With PBE+D3, we obtain for rutile SnO2 [P42/mnm] (+3% biaxial strain in the (001) plane) a strain energy per atom of 17.01 meV/atom and an avg. in-plane stress (+ = tension) of 6.755 GPa.
With MACE-MPA-0+D3(BJ) (machine-learned potential), we obtain for BaSrHf2O6 [Fm-3m] (-2.4% biaxial strain in the (001) plane) a strain energy per atom of 20.89 meV/atom and an avg. in-plane stress (+ = tension) of -10.29 GPa.
Calculations on NaRbH2O2 [Pm, monoclinic] (+1% biaxial strain parallel to (001)) with SevenNet-0 (machine-learned potential) yield a strain energy per atom of 0.445 meV/atom and an avg. in-plane stress (+ = tension) of 0.408 GPa.
Calculations on MoNbW2Ge2Si6 [Pm, monoclinic] ((001)-plane biaxial strain: +2%, cell clamped out of plane) with PET-MAD-S 1.6 (machine-learned potential) yield a strain energy per atom of 13.87 meV/atom and an avg. in-plane stress (+ = tension) of 7.653 GPa.